Simulation summary

| Formula | Symmetry | Method | Result |
|---|---|---|---|
| GdNiP | P6₃/mmc, No. 194 | DFT (r2SCAN) | nickel site moment -0.10 μ_B; phosphorus site moment -0.05 μ_B |
| ScNiRuSn | F4̄3m, No. 216 | DFT (r2SCAN) | nickel site moment 0.57 μ_B; ruthenium site moment 0.47 μ_B |